Calculated properties

Hf2VN3 [P21/m] by PBEsol → average volume per atom 11 Å^3/atom